Computed values

a Si dangling bond (backed by three N) near the interface of SiO2 on Si3N4 (model 2), 2.3 Å into the amorphous Si3N4 from interface 1 by HSE06 (remark: one site in one model) => total spin moment in charge state -1 0.00 Bohr magnetons, minimum bond length at the Si atom (Si–N bond), charge state -1 1.787 angstrom, IAO charge of the Si atom, charge state -1 0.60 e
Mo_S in free-standing monolayer 2H-MoS2 under 4% biaxial tensile strain by HSE06 (remark: such sites, shapes and spins missed their lab check) => net spin polarization N_↑ − N_↓ in the +1 charge state 1 Bohr magnetons, net spin polarization N_↑ − N_↓ in the 0 charge state 0.0 Bohr magnetons
Br_S in free-standing monolayer 1T-ZrS2 by HSE06 (remark: such sites, shapes and spins missed their lab check) => net spin polarization N_↑ − N_↓ in the +1 charge state 0.0 Bohr magnetons, shortest Br–Zr interatomic distance at charge +1 2.87 angstrom, atomic charge of Br by Bader partitioning, total charge +1 -0.65 e
oxygen vacancy (V_O) close to the interface between amorphous SiO2 and amorphous InGaZnO4 (model 2), 2.9 Å from interface 1 in a-SiO2, coordinated by 2 Si by HSE06 (remark: one site in one model; the carrier is trapped on other atoms nearby) => total spin moment in charge state 0 0.00 Bohr magnetons, shortest Si···Si separation across the vacancy, charge state 0 6.06 angstrom
(Ru_WV_Se) pair in suspended monolayer 2H-WSe2 by HSE06 (remark: such sites, shapes and spins missed their lab check) => net spin polarization N_↑ − N_↓ in the -1 charge state 1 Bohr magnetons, shortest Ru–Se interatomic distance at charge -1 2.41 angstrom, atomic charge of Ru by Bader partitioning, total charge -1 0.19 e
interstitial Li in a-Si:H with 10 at.% H, in the +1 charge state, mean over the most stable site of each cell by r²SCAN (remark: a learned potential made the glass) => total magnetic moment 0 Bohr magnetons
O vacancy near the interface of amorphous Al2O3 on bixbyite In2O3(001), 4.7 Å into the bixbyite In2O3 from interface 1, at a site bonded to 4 In by HSE06 (remark: one site in one model) => total spin moment in charge state +2 0.00 Bohr magnetons, shortest In···In separation across the vacancy, charge state +2 3.58 angstrom
V_O–2H complex near the interface of a-HfO2 on a-InGa3Zn2O8, d_int = 2.5 Å (in a-InGa3Zn2O8, from interface #1) by HSE06 (remark: one site in one model) => total spin moment in charge state +2 0.00 Bohr magnetons